DFT results

At the MS-B86bl level, the (10-10) facet of Pd$_{5}$Zn in P-62m (d$_{slab}$ = 12.3 Å) shows a work function of 4.45 eV.

According to PBEsol+SOC, Ba-site K (K$_{\mathrm{Ba}}$) in barium indate in C2/m (K doping level: 25%) has a net spin moment of the cell of 0.999 μB, a largest spin moment on one atom of 0.422 μB and a largest orbital moment on one atom, in size of 0.001 μB.

At the r²SCAN+D3(BJ)-ATM level, the (100) surface of MgZnO2 in P-4m2 (11.3 Å film) shows an electron affinity of 3.38 eV.

At the r²SCAN level, Rb$_{2}$KTa$_{3}$O$_{9}$ in P3m1 shows a volume of 13.1 Å³ per atom.

According to HSE06+D3(BJ), a sheet of ZrNbTe4 in C2/m (1 layer) (remark: doubtful: it includes the strain energy of another functional's geometry) has an energy of formation of -0.51 eV per atom.

At the HSE06 level, the (10-10) facet of NaClF$_{2}$ in R-3m (d$_{slab}$ = 6.5 Å) shows an electron affinity of 4.25 eV.

According to HISS, the (0 0 1) facet of orthorhombic perovskite scandium chromite (d$_{slab}$ = 7.5 Å) (remark: not the ground state) has a net moment of 0.60 μB per atom.

According to HSE03, a neutral missing Bi atom (v$_{\mathrm{Bi}}$) in a sheet of BiRhBr$_{6}$ (32-atom supercell) has an electron affinity of 6.69 eV.

At the HISS level, the (1 1 0) facet of Ir$_{3}$PtAl$_{4}$ in P4/mmm (d$_{slab}$ = 4.1 Å) shows a computed band gap of 0.00 eV.

According to MACE-MPA-0 (machine-learned potential), the (1 1 0) facet of AgIn$_{4}$ in I4/mmm (d$_{slab}$ = 9.3 Å) has a surface energy of 0.40 J/m².

At the BEEF-vdW level, a neutral missing O atom (v$_{\mathrm{O}}$) in CsMnO$_{6}$At in P312 (27-site supercell, all Δμ = 0 relative to the elemental phases) (remark: doubtful: it includes the strain energy of another functional's geometry) shows a defect formation energy of -0.06 eV.

At the HSE12 level, a two-dimensional crystal of WMo$_{4}$S$_{4}$Se$_{6}$ in Cm (1L nanosheet) shows a computed smallest direct gap of 2.188 eV and a hole mass (harmonic mean over directions) of 0.472 m_e.